According to r²SCAN, an O atom (bonded to 3 Ga; to 3 Ga and 1 Zn without the defect; 2.28 Å from the defect) at interstitial H (charge -1; as a hydroxyl; nearest metals Ga at 2.4 Å, Zn at 2.4 Å, Zn at 2.5 Å, Ga at 3.0 Å and Ga at 3.4 Å) in amorphous GaZnO_x (Ga/Zn = 2/1) (remark: not checked against measurements; a learned potential made the glass; metals trap two of the electrons; includes a lasting rearrangement of the glass; without the cell's charged background, about 0.2 eV higher per unit of positive charge; with the core hole its sign may differ) has an initial-state O 1s binding-energy shift (relative to its element's mean in the defect-free film) of -0.17 eV and an initial-state O 1s binding-energy shift (relative to the same atom without the defect) of 0.33 eV.

According to r2SCAN on HSE06 geometries, a substitutional Ti impurity at the Hf site in ferroelectric orthorhombic hafnium oxide (charge +2, spin 1, about C1 symmetry, nucleus: O with 2 Hf at 2.17 to 2.28 Å, 1 Ti at 2.25 Å and 1 O at 2.49 Å, with the most spin) (remark: a lower, rearranged state exists; the electron may be partly the host's own; in a test radical the isotropic part was over 25% off the all-electron value) has an isotropic ¹⁷O hyperfine coupling a of -46.3 MHz and an axial ¹⁷O hyperfine coupling b (A∥ = a + 2b) of -57.3 MHz.

According to r²SCAN, wurtzite AlN with Zn on 16.7% of the cation sites and Hf on 16.7% of the cation sites ((0001) film at +2% biaxial strain, one quasi-random Al32Zn8Hf8N48 cell, lowest unconstrained path found for polarization reversal in 48 formula units) (remark: not checked against measurements) has a switching barrier of 63.1 meV per formula unit.

At the rev-vdW-DF2//r2SCAN+rVV10 level, the reaction HF(g) → F(surface) + 1/2 H2(g) on F-adsorbed Ir(100) (θ = 6.8 F/nm², initially adsorbate-free surface) (1.18 nm² supercell) (remark: r2SCAN+rVV10 missed its lab check) shows a mean reaction energy (from zero up to this coverage) of 0.02 eV.

At the ωB97X-D3(BJ) level, the product complex of the gas-phase ligand exchange Ta(CH3)Cl4 + Al(CH3)3 → Ta(CH3)2Cl3 + Al(CH3)2Cl (singlet) shows a Al-Cl distance (bond that the reaction forms) of 2.25 Å and a Al-Cl Mayer bond order (bond that the reaction forms) of 0.70.

According to r²SCAN, MgZnO2 (Pmc21) with Ta on 6.25% of the Mg sites (1.3×10²¹ cm⁻³) (ordered alloy, periodic array of neutral dopants, at the undoped r2SCAN lattice, site symmetry 1) (remark: not checked against measurements; another form is close in energy, and other methods may prefer it) has a lattice strain along a if the cell were freed of 0.752 %, a lattice strain along b if the cell were freed of 1.064 %, a lattice strain along c if the cell were freed of -0.182 %, a linear lattice strain per dopant density of 4.11 Å³ and a calculated change in the band gap from the dopants' lattice strain alone of -0.042 eV.

At the r2SCAN+rVV10 level, the reaction S(g) → S(surface) on S-adsorbed Ge(100) (θ = 3.1 S/nm², clean starting surface: p(2×2), buckled dimers) (1.28 nm² supercell) (remark: this method missed its lab check on metals; a rebuilt layer, which a real surface needn't reach) shows a mean reaction energy (from zero up to this coverage) of -4.21 eV.

According to LAK on r2SCAN geometries, an O atom (bonded to 3 Ga; 3.16 Å from the defect) at an O vacancy holding two H (charge +2; as one H on metal and a hydroxyl; the missing O was bonded to 3 Ga; nearest metals Ga at 1.9 Å, Ga at 2.2 Å, Ga at 2.3 Å, In at 3.5 Å and Ga at 3.7 Å) in amorphous InGaO_x (In/Ga = 1/5) (remark: such values missed their lab check; a learned potential made the glass) has a quadrupole coupling C_Q of ¹⁷O of 5.28 MHz.